We ran r2SCAN on ordered AlP0.5As0.25Sb0.25 [Pmm2, #25] (under uniaxial strain of +1.5% in the [100] direction) and found that its calculated E_gap is 1.05 eV. When zinc blende magnesium telluride is calculated with LDA (VWN), the direction-averaged hole mass m_h (harmonic mean) is 0.390 m0.